Simulation summary

Calculations on hafnium-site magnesium (Mg_Hf) in baddeleyite-type hafnium(IV) oxide (in the q = -2 charge state) with DFT (r2SCAN) yield a separation between magnesium and its 4th closest neighboring oxygen atom of 2.18 Å, a k_stretch(Mg–O) for the 4th nearest O of -0.2 eV/Å², a separation between magnesium and its 5th closest neighboring oxygen atom of 2.24 Å, a k_stretch(Mg–O) for the 5th nearest O of -0.9 eV/Å², a separation between magnesium and its 6th closest neighboring oxygen atom of 2.26 Å and a k_stretch(Mg–O) for the 6th nearest O of -0.9 eV/Å².
With DFT (PBEsol), we obtain for zinc-site magnesium (Mg_Zn) in zincite (zinc monoxide) (charge-neutral) a magnesium–oxygen distance for the 4 closest oxygen neighbors of 1.97 Å and a Mg–O bond-stretching stiffness for each of the 4 O atoms closest to Mg of 6.4 eV/Å².